DFT results

Q: What does LDA give for pyrite-type GeN2 [Pa-3]?
A: The calculated smallest direct gap is 3.067 eV.

Task: estimate the r2SCAN result for Au₂InAsS₄ [#1] (remark: doubtful: this method may have relaxed the cell to another structure than the given one).
Answer: calculated smallest direct gap 2.133 eV